First-principles data

When Co incorporated on the C sublattice (Co_C) in 4H-SiC (4H structure, cobalt shifted off the quasicubic carbon site to an interstitial-like position next to the vacancy, 1×10²⁰ defects per cm³ in the -1 charge state, ignoring scattering by free carriers) is calculated with PBEsol (partly with r²SCAN force constants) + T-matrix and Boltzmann transport (remark: the same calculation in r2SCAN missed its lab check on dopants that give free carriers; the defect's scattering is probably a little low; from a small supercell, whose images affect the defect strongly), the mean phonon-defect scattering rate from the force-constant change alone (2 THz) is 1.1 ns⁻¹, the mean phonon-defect scattering rate from the force-constant change alone (3 THz) is 8.0 ns⁻¹, the mean phonon-defect scattering rate from the force-constant change alone (4 THz) is 52 ns⁻¹, the mean phonon-defect scattering rate from the force-constant change alone (6 THz) is 110 ns⁻¹, the mean phonon-defect scattering rate from the force-constant change alone (8 THz) is 160 ns⁻¹ and the mean phonon-defect scattering rate from the force-constant change alone (12 THz) is 160 ns⁻¹.